Compound	Symmetry	Functional	Result
HfPd4Al3	No. 166	DFT-r2SCAN	field gradient Vzz (Hf) -3.69 ×10²¹ V/m²; field gradient's asymmetry (Hf) 0.00; quadrupole coupling size (Hf) 301 MHz; highest NQR line (Hf) 64.5 MHz
Ni15AlSi4	P4/mmm	DFT-r2SCAN	field gradient Vzz (Al) 0.12 ×10²¹ V/m²; field gradient's asymmetry (Al) 0.00; quadrupole coupling size (Al) 0.415 MHz; highest NQR line (Al) 0.125 MHz
LiLaIn2Br6	No. 14	r2SCAN+rVV10	field gradient Vzz (Li) -0.013 ×10²¹ V/m²; field gradient's asymmetry (Li) 0.79; quadrupole coupling size (Li) 0.012 MHz; highest NQR line (Li) 0.007 MHz; field gradient Vzz (La) -1.81 ×10²¹ V/m²; field gradient's asymmetry (La) 0.49
CeNiIn	No. 189	DFT-r2SCAN	field gradient Vzz (In) -3.21 ×10²¹ V/m²; field gradient's asymmetry (In) 0.57; quadrupole coupling size (In) 60.0 MHz; highest NQR line (In) 9.73 MHz
LiSr3BiO6	No. 15	DFT-r2SCAN	field gradient Vzz (Li) 0.099 ×10²¹ V/m²; field gradient's asymmetry (Li) 0.54; quadrupole coupling size (Li) 0.096 MHz; highest NQR line (Li) 0.050 MHz; field gradient Vzz (Bi) 1.75 ×10²¹ V/m²; field gradient's asymmetry (Bi) 0.53
TiGaGe	No. 63	DFT-r2SCAN	field gradient Vzz (Ti) 0.53 ×10²¹ V/m²; field gradient's asymmetry (Ti) 0.91; quadrupole coupling size (Ti) 3.15 MHz; highest NQR line (Ti) 0.614 MHz; field gradient Vzz (Ga) 0.95 ×10²¹ V/m²; field gradient's asymmetry (Ga) 0.06
Ti3NiRh2GaAl2	No. 38	DFT-r2SCAN	field gradient Vzz (Ni) 1.97 ×10²¹ V/m²; field gradient's asymmetry (Ni) 0.32; quadrupole coupling size (Ni) 7.72 MHz; highest NQR line (Ni) 3.92 MHz; field gradient Vzz (Rh) 11.6 ×10²¹ V/m²; field gradient's asymmetry (Rh) 0.26
Cu4Au4Zn	No. 139	DFT-r2SCAN	field gradient Vzz (Cu) 1.86 ×10²¹ V/m²; field gradient's asymmetry (Cu) 0.54; quadrupole coupling size (Cu) 9.88 MHz; highest NQR line (Cu) 5.17 MHz; field gradient Vzz (Zn) 3.56 ×10²¹ V/m²; field gradient's asymmetry (Zn) 0.00
MgPdRh2O6	Cmmm	DFT-r2SCAN	field gradient Vzz (Mg) 2.41 ×10²¹ V/m²; field gradient's asymmetry (Mg) 0.20; quadrupole coupling size (Mg) 11.6 MHz; highest NQR line (Mg) 3.46 MHz; field gradient Vzz (Rh) -7.56 ×10²¹ V/m²; field gradient's asymmetry (Rh) 0.47
Zr6WGa2	No. 189	DFT-r2SCAN	field gradient Vzz (W) 6.88 ×10²¹ V/m²; field gradient's asymmetry (W) 0.00; field gradient Vzz (Ga) 4.29 ×10²¹ V/m²; field gradient's asymmetry (Ga) 0.00; quadrupole coupling size (Ga) 17.8 MHz; highest NQR line (Ga) 8.88 MHz
Zr5Ga	No. 189	DFT-r2SCAN	field gradient Vzz (Ga) -1.53 ×10²¹ V/m²; field gradient's asymmetry (Ga) 0.00; quadrupole coupling size (Ga) 6.33 MHz; highest NQR line (Ga) 3.16 MHz
CuMnCrS4	No. 74	DFT-r2SCAN	field gradient Vzz (Cu) -0.41 ×10²¹ V/m²; field gradient's asymmetry (Cu) 0.21; quadrupole coupling size (Cu) 2.16 MHz; highest NQR line (Cu) 1.09 MHz; field gradient Vzz (Mn) -0.87 ×10²¹ V/m²; field gradient's asymmetry (Mn) 0.56
Y2MgTiN	No. 123	DFT-r2SCAN	field gradient Vzz (Y) -8.24 ×10²¹ V/m²; field gradient's asymmetry (Y) 0.59; field gradient Vzz (Mg) 0.43 ×10²¹ V/m²; field gradient's asymmetry (Mg) 0.38; quadrupole coupling size (Mg) 2.08 MHz; highest NQR line (Mg) 0.607 MHz
Ca3CuGa3	No. 12	DFT-r2SCAN	field gradient Vzz (Cu) 2.32 ×10²¹ V/m²; field gradient's asymmetry (Cu) 0.07; quadrupole coupling size (Cu) 12.4 MHz; highest NQR line (Cu) 6.18 MHz
AgUNbO6	P-31c	DFT-r2SCAN	field gradient Vzz (Ag) 1.25 ×10²¹ V/m²; field gradient's asymmetry (Ag) 0.00; field gradient Vzz (U) 44.5 ×10²¹ V/m²; field gradient's asymmetry (U) 0.00; field gradient Vzz (Nb) 4.44 ×10²¹ V/m²; field gradient's asymmetry (Nb) 0.00
HgCdSe2	No. 31	r2SCAN+rVV10	field gradient Vzz (Cd) 0.51 ×10²¹ V/m²; field gradient's asymmetry (Cd) 0.04
Mg2CdZnSe4	No. 121	r2SCAN+rVV10	field gradient Vzz (Mg) 0.017 ×10²¹ V/m²; field gradient's asymmetry (Mg) 0.00; quadrupole coupling size (Mg) 0.080 MHz; highest NQR line (Mg) 0.024 MHz; field gradient Vzz (Cd) 1.86 ×10²¹ V/m²; field gradient's asymmetry (Cd) 0.00
HgInUCl6	No. 163	r2SCAN+rVV10	field gradient Vzz (In) 1.77 ×10²¹ V/m²; field gradient's asymmetry (In) 0.00; quadrupole coupling size (In) 33.0 MHz; highest NQR line (In) 5.51 MHz; field gradient Vzz (Cl) 4.04 ×10²¹ V/m²; field gradient's asymmetry (Cl) 0.79
LiY2Te3	No. 71	r2SCAN+rVV10	field gradient Vzz (Li) -0.01 ×10²¹ V/m²; field gradient Vzz (Y) -0.76 ×10²¹ V/m²; field gradient's asymmetry (Y) 0.95
TiV6Mo3	No. 11	DFT-r2SCAN	field gradient Vzz (Ti) -0.37 ×10²¹ V/m²; field gradient's asymmetry (Ti) 0.84; quadrupole coupling size (Ti) 2.23 MHz; highest NQR line (Ti) 0.442 MHz
URh2Si2	I4/mmm	DFT-r2SCAN	field gradient Vzz (Rh) -3.49 ×10²¹ V/m²; field gradient's asymmetry (Rh) 0.00; field gradient Vzz (Si) 1.14 ×10²¹ V/m²; field gradient's asymmetry (Si) 0.00
ZrNiSb	No. 187	DFT-r2SCAN	field gradient Vzz (Zr) -0.99 ×10²¹ V/m²; field gradient's asymmetry (Zr) 0.00; quadrupole coupling size (Zr) 4.19 MHz; highest NQR line (Zr) 1.26 MHz; field gradient Vzz (Ni) -3.04 ×10²¹ V/m²; field gradient's asymmetry (Ni) 0.00
La3FeC4	No. 12	DFT-r2SCAN	field gradient Vzz (Fe) -14.1 ×10²¹ V/m²; field gradient's asymmetry (Fe) 0.24
Yb2Ni21B6	No. 225	DFT-r2SCAN	field gradient Vzz (Yb) 0.00 ×10²¹ V/m²; field gradient Vzz (B) 0.20 ×10²¹ V/m²; field gradient's asymmetry (B) 0.00; quadrupole coupling size (B) 0.200 MHz; highest NQR line (B) 0.100 MHz